The dilute limit of Sc doping in C40 Si2Ta was studied in DFT (r2SCAN), where its Sc solution enthalpy equals -1.10 eV, its heat of solution of scandium at its solubility limit equals 0.64 eV and its relaxation volume of the Sc solute equals 4.0 Å³.
The dilute limit of Sc doping in MAX-phase CGaZr2 was studied in DFT (r2SCAN), where its Sc solution enthalpy equals -0.52 eV, its heat of solution of scandium at its solubility limit equals 0.32 eV and its relaxation volume of the Sc solute equals 0.8 Å³.
Within DFT (r2SCAN), a dilute Sc solute in Hf6N5 in C2/m is found to have a Sc solution enthalpy of -1.17 eV, a heat of solution of scandium at its solubility limit of -0.03 eV and a relaxation volume of the Sc solute of -0.4 Å³.
The dilute limit of Sc doping in AlC3Ta4 MAX phase was studied in DFT (r2SCAN), where its Sc solution enthalpy equals -2.42 eV, its heat of solution of scandium at its solubility limit equals -0.29 eV and its relaxation volume of the Sc solute equals -0.1 Å³.
Within DFT (r2SCAN), a dilute Sc solute in Ti2GeSi3 in Pmmn is found to have a Sc solution enthalpy of -1.60 eV, a heat of solution of scandium at its solubility limit of 0.19 eV and a relaxation volume of the Sc solute of 5.6 Å³.